DFT results

When YAu3Ga2 (Pnma) is calculated with r2SCAN, the ΔHf is -0.57 eV/atom. We ran r2SCAN on MgPt3O6 (Cmmm) and found that its volume per atom is 11.2 Å³/atom. When Ga4V2O9 (P-3c1) is calculated with HSE06, the net magnetic moment μ is 0.00 μ_B/atom. When ScVO3 (R-3) (start: HSE06) is calculated with DFT (HSE06), the HSE06 starting-point band gap for G0W0 is 2.72 eV. We ran r2SCAN on a (110) slab of half-Heusler MgNiBi (nonmagnetic calculation) and found that its workfunction is 4.21 eV. We ran HSE06 on Rb2TeSe2 (Cmc21) and found that its computed band gap is 1.46 eV. We ran r2SCAN on MnCuGa (P63/mmc) and found that its net magnetic moment μ is 0.00 μ_B/atom. We ran r2SCAN+rVV10 on Cd3Se2S (Cc) and found that its crystal density is 5.36 g/cm³, its energy above the lowest-energy combination of other phases is 3 meV/atom and its E_coh per atom is 2.81 eV/atom.